{"formula": "In2TeSe2", "sg": "C2/m, monoclinic", "case": "calculated at 300 K", "xc": "r2SCAN+rVV10", "median speed of heat-carrying phonons along the highest-κ direction [km s⁻¹]": 1.5, "median heat-carrier lifetime in the most thermally conductive direction [ps]": 5.4}
{"formula": "Ca3SnSe4", "sg": "P4/mmm", "xc": "r2SCAN+rVV10", "vibrational Helmholtz free energy at 50 K [meV/atom]": 24, "vibrational Helmholtz free energy at 100 K [meV/atom]": 20, "vibrational Helmholtz free energy at 200 K [meV/atom]": -3, "vibrational Helmholtz free energy at 298 K [meV/atom]": -38, "vibrational Helmholtz free energy at 600 K [meV/atom]": -187, "vibrational Helmholtz free energy at 1000 K [meV/atom]": -444}
{"formula": "osmium boride OsB2", "sg": "P6_3/mmc, hexagonal", "xc": "PBEsol + SOC", "TCR at room temperature [% per K]": 0.40, "volume resistivity at 77 K [micro-ohm cm]": 6.8, "lowest 8 nm nanowire resistivity among the three axes at room temperature [micro-ohm cm]": 40, "current-weighted average electron MFP ⟨ℓ⟩ at room temperature [nm]": 3.9, "Drude lifetime τD at room temperature [fs]": 8.4, "carrier thermal conductivity at room temperature according to the Wiedemann–Franz law [W/(m·K)]": 15}
{"formula": "SrB4O7", "sg": "Pmn2_1, orthorhombic", "case": "electrons", "xc": "HSE06 + SOC", "Seebeck coefficient at 900 K and a carrier concentration of 1e+18 cm⁻³ [μV/K]": -695, "Seebeck coefficient at 900 K and a carrier concentration of 1e+19 cm⁻³ [μV/K]": -497, "Seebeck coefficient at 900 K and a carrier concentration of 1e+20 cm⁻³ [μV/K]": -304, "Seebeck coefficient at 900 K and a carrier concentration of 1e+21 cm⁻³ [μV/K]": -147}
{"formula": "indium sulfide InS", "sg": "P6_3/mmc, hexagonal", "xc": "r2SCAN + SOC", "intrinsic a-axis conductivity normalised by the relaxation time τ at 900 K [×10¹⁸ per Ω m s]": 0.0013, "intrinsic σ/τ along c at 900 K [×10¹⁸ per Ω m s]": 0.0026}
{"formula": "Ba2ZnSbAs", "sg": "P2_1/m, monoclinic", "xc": "r2SCAN+rVV10 and r2SCAN", "centre of the most intense infrared absorption band [cm-1]": 135, "absolute infrared intensity of the most intense band [km/mol]": 318, "infrared intensity sum [km/mol]": 1194, "maximum polar-mode LO frequency ωLO [cm-1]": 267}
{"formula": "KPuO2(CO3)", "sg": "P63/mmc", "xc": "r2SCAN", "remark": "without LO-TO splitting", "top zone-centre optical mode [cm-1]": 1481}
{"formula": "LaSF", "sg": "P63/mmc", "xc": "r2SCAN", "ω_max [cm-1]": 403, "maximum ωLO(Γ) [cm-1]": 403, "average phonon wavenumber [cm-1]": 200, "Debye temperature from the mean lattice vibrational frequency [K]": 383, "largest phonon band gap [cm-1]": 20, "zero-point vibrational energy (ZPVE) [meV/atom]": 37.2}
{"formula": "CdGaAsS", "sg": "R3m, rhombohedral", "case": "holes", "xc": "r2SCAN + SOC", "remark": "The undoped crystal's own electrons and holes change the coefficient by 10 μV/K or more up to 10¹⁸ per cm³ at 900 K, and the second set's often at heavier doping and lower temperature too. Those values hang on the gap, and on giving electrons and holes the same relaxation time. r2SCAN usually makes a gap too narrow. HSE06 gives these bands a gap of 1.30 eV", "maximum S²σ/τ at room temperature for abs(S) ≥ 100 μV/K [×10¹⁰ W/(m K² s)]": 4.9}
{"formula": "Mg2Sn2AsP3", "sg": "C2, monoclinic", "case": "calculated at 300 K", "xc": "r2SCAN+rVV10", "lattice thermal conductivity [W/(m·K)]": 14, "monoisotopic lattice thermal conductivity [W/(m·K)]": 15, "lattice thermal conductivity of a polycrystal with 100 nm grains [W/(m·K)]": 5.4, "lattice thermal diffusivity [mm²/s]": 9.8, "volumetric specific heat at constant volume [MJ/(m³ K)]": 1.46, "anharmonic phonon linewidth as a percentage of phonon frequency (weighted by heat capacity)": 0.81}
{"formula": "strontium phosphide SrP", "sg": "P-62m, hexagonal", "xc": "r2SCAN", "n (E ⊥ c)": 2.410, "refractive index for light polarized along the c axis": 2.896}
{"formula": "yttrium rhodium oxide Y3RhO6", "sg": "R-3, rhombohedral", "case": "calculated at 600 K", "xc": "r2SCAN", "lattice thermal conductivity [W/(m·K)]": 5.8, "monoisotopic lattice thermal conductivity [W/(m·K)]": 5.8, "lattice thermal conductivity of a polycrystal with 100 nm grains [W/(m·K)]": 4.0, "lattice thermal diffusivity [mm²/s]": 2.0, "volumetric specific heat at constant volume [MJ/(m³ K)]": 2.85, "anharmonic phonon linewidth as a percentage of phonon frequency (weighted by heat capacity)": 2.5}
{"formula": "zirconium phosphide Zr3P", "sg": "P4_2/n, tetragonal", "xc": "PBEsol", "electrical resistivity at 300 K [micro-ohm cm]": 200.0}
{"formula": "MgMn2(BO3)2", "sg": "R-3, rhombohedral", "case": "calculated at 600 K", "xc": "r2SCAN+U", "phonon frequency below which 50% of the heat is carried for a grain size of 100 nm [cm-1]": 91, "phonon frequency below which 90% of the heat is carried for a grain size of 100 nm [cm-1]": 403}
{"formula": "Ce2(CN2)NCl", "sg": "Cmmm, orthorhombic", "case": "calculated at 300 K", "xc": "r2SCAN", "cubic anharmonicity of the forces at classical thermal amplitudes as a percentage of the harmonic term": 16, "four-phonon share of heat-carrying phonon scattering in per cent": 16, "coherence contribution to lattice thermal conductivity in percent": 5}
{"formula": "Ag2MgGeO4", "sg": "I-4, tetragonal", "xc": "r2SCAN", "remark": "signs depend on the cell's orientation", "r63 Pockels coefficient [pm/V]": 9.05, "r41 Pockels coefficient [pm/V]": 6.54, "r13 Pockels coefficient [pm/V]": -1.37, "r51 Pockels coefficient [pm/V]": -0.56}